First-principles data

formula  space group  system  functional  result
K₃Ta₂BiO₉  No. 164  +1.5% (0001) biaxial strain  MACE-MPA-0 (machine-learned potential)  lowest zone-center optical phonon frequency (negative if imaginary) 103.9 cm-1
InAl2N3  I-4m2  -  PBEsol  lowest zone-center optical phonon frequency (negative if imaginary) 156.6 cm-1; directionally averaged lattice thermal conductivity κL at 300 K 89.14 W m⁻¹ K⁻¹; lattice contribution to the thermal conductivity normal to the c axis at 300 K 108.8 W m⁻¹ K⁻¹; average κL at 300 K (isotopically pure) 89.72 W m⁻¹ K⁻¹